Computed values

SnZrSe4 (No. 74), neutral zirconium antisite on the tin site (ZrSn), 24-atom cell, from the pure elements
functional: PBEsol
remark: doubtful: it includes the strain energy of another functional's geometry
E_f: -3.29 eV

ordered Si1.5Ge0.5C (No. 119)
functional: PBEsol
volume: 13.1 Å³/atom

2H-germanium carbide, (10-10) face, 11.2 Å film, hydrogen-capped
functional: HSE06@PBE
ionization potential (IP): 4.90 eV

Al5GaP2As4 (Cm)
functional: PET-OMat-S (machine-learned potential)
polycrystalline shear modulus in the Voigt-Reuss-Hill approximation: 41.60 GPa
E_Hill: 104.2 GPa
maximum phonon frequency at Γ (simulation cell): 412.4 cm^-1
energy relative to the composition-weighted average of Ga3PAs2 and Al3PAs2 in their Imm2 forms: 2.357 meV per atom
Poisson's ratio from the Hill-averaged bulk and shear moduli: 0.253
Vickers hardness (empirical model): 6.281 GPa

BiNaSSe (No. 160)
functional: AM05
minimum optical phonon frequency ω_min at the Γ point (imaginary modes negative): 88.59 cm^-1

BiCuSeO (P4/nmm), (100) surface, 4.0 Å film
functional: PBE
computed bandgap energy: 0.44 eV
experiment: bulk BiCuSeO (ZrSiCuAs type, P4/nmm): band gap 0.8 eV (approximate)

ZrHf2S3Se3 (No. 8), 2D sheet, 2 layers
functional: PBE+D3(BJ)
ionization potential (IP): 5.75 eV

Tl2Au (No. 140), (101) face, 11.4 Å film
functional: PBE
vacuum work function: 3.60 eV

Co (Fm-3m), (110) surface, 7.5 Å film
functional: PBE
γ_surf: 2.43 J/m²
experiment: Co (Fm-3m): mean surface energy 2.282 J/m² (high temperature, near melting point)

Al2Ga4Sb3As3 (No. 8), (010) face, 12.5 Å film
functional: PET-OMAD-S+D3(BJ) (machine-learned potential)
γ_surf: 0.82 J/m²

BiSbSeTe2 (No. 6), 2D sheet, 2 layers
functional: PET-OMAD-S+D3(BJ) (machine-learned potential)
cleavage energy: 0.79 J/m²

PtSc2 (No. 62), (001) face, 12.4 Å film
functional: PBE
γ_surf: 1.25 J/m²

4H-stannic sulfide, sulfur-site arsenic (AsS) (site 1 of 2), 1 in 16
functional: vdW-DF
remark: doubtful
net μ_spin per cell: 0.375 μ_B
highest spin magnetic moment among all atomic sites: 0.169 μ_B

ordered Ga0.5Al0.5P (No. 115), gallium-site magnesium (MgGa), 1 in 8
functional: SevenNet-0 (machine-learned potential)
ΔE_sub: 0.11 eV

TiO2 (titanium(IV) oxide) (No. 62), (001) face, 18.0 Å film
functional: PBEsol
CBM depth below vacuum: 3.98 eV
experiment: TiO2 (phase not stated): electron affinity 4.2 eV (approximate, solar cell photoanode)

H2P2ZrO6, neutral vacant hydrogen site (VH) in a sheet, 33-atom cell
functional: PBE
vertical distance between the top and bottom atoms: 6.104 Å
average outward relaxation of the first-neighbor shell around the defect: -0.006 Å
maximum atomic displacement in the host lattice: 0.018 Å